When RhCl(CO)2 on CH3-precovered Rh(111) (6.0 CH3/nm²) (periodic surface cell of 1.01 square nanometres) is calculated with rev-vdW-DF2 (remark: the search may have missed a lower arrangement of the layer), the d_min(Rh_ads-Rh_surf) is 2.63 angstrom, the shortest C-Rh distance (adsorbate C, surface Rh) is 1.97 angstrom, the shortest Cl-Rh distance (adsorbate Cl, surface Rh) is 2.40 angstrom, the longest rhodium-carbon bond length in the adsorbate is 1.99 angstrom, the longest carbon-oxygen bond length in the adsorbate is 1.19 angstrom and the intra-adsorbate Rh–Cl bond length is 2.37 angstrom.